Calculated properties

[PBE] BaSr2Pb3O9 in P-3m1, at the lattice parameters of BaSr2Ti3O9: mean nearest-neighbour distance = 2.133 Å, average distance from the Pb site to its 6 nearest neighbors = 1.983 Å
[PBEsol] Ge2HfTiO6 in Amm2, on the lattice of Sn2HfTiO6: mean nearest-neighbour distance = 1.905 Å, average distance from the Ge site to its 5 nearest neighbors = 2.330 Å
[PBEsol] ZrSn2STe4Se, sheet: mean nearest-neighbour distance = 2.736 Å, thickness d from the bottommost to the topmost atom = 4.059 Å, lattice parameter a = 3.786 Å, b-axis lattice constant = 20.98 Å, average distance from the Zr site to its 6 nearest neighbors = 2.799 Å
[PBE] RuCoAl2 in Fm-3m, -2.4% strain along the [111] axis, no transverse cell relaxation: mean nearest-neighbour distance = 2.476 Å, shortest Ru–neighbor distance in the first coordination shell = 2.490 Å, longest Ru–X distance (X = first-shell neighbor) = 2.532 Å
[PBE] LuPdGa2 in Cmmm, at the lattice parameters of LaPdGa2: mean nearest-neighbour distance = 2.720 Å, average distance from the Lu site to its 14 nearest neighbors = 3.358 Å
[PBEsol] PdCoSi4 in P4/mmm, +2.25% equibiaxial strain in (001), other strain components zero: mean nearest-neighbour distance = 2.373 Å, shortest Co–neighbor distance in the first coordination shell = 2.346 Å, longest Co–X distance (X = first-shell neighbor) = 2.346 Å
[PBE] PtNiCu2Al4 in Pmm2, +2.25% shear strain between [001] and [010]: mean nearest-neighbour distance = 2.551 Å, shortest Pt–neighbor distance in the first coordination shell = 2.595 Å, longest Pt–X distance (X = first-shell neighbor) = 3.087 Å
[PBEsol] wurtzite beryllium telluride, -2.25% equibiaxial strain in (0001), other strain components zero: mean nearest-neighbour distance = 2.383 Å, shortest Be–neighbor distance in the first coordination shell = 2.383 Å, longest Be–X distance (X = first-shell neighbor) = 2.414 Å
[PBEsol] PtSSe, sheet: mean nearest-neighbour distance = 2.428 Å, thickness d from the bottommost to the topmost atom = 2.524 Å, lattice parameter a = 3.616 Å, average distance from the Pt site to its 6 nearest neighbors = 2.440 Å
[PBE] RuCuAl2 in Cmme, +3% shear strain between [010] and [001]: mean nearest-neighbour distance = 2.557 Å, shortest Ru–neighbor distance in the first coordination shell = 2.568 Å, longest Ru–X distance (X = first-shell neighbor) = 3.190 Å
[PBEsol] VWS2Se2, sheet, at the lattice parameters of NbWS2Se2: mean nearest-neighbour distance = 2.410 Å, thickness d from the bottommost to the topmost atom = 3.087 Å, average distance from the V site to its 6 nearest neighbors = 2.428 Å
[PBEsol] VPtNi in Imm2, +2% uniaxial strain along [100], other dimensions held: mean nearest-neighbour distance = 2.585 Å, shortest V–neighbor distance in the first coordination shell = 2.579 Å, longest V–X distance (X = first-shell neighbor) = 2.710 Å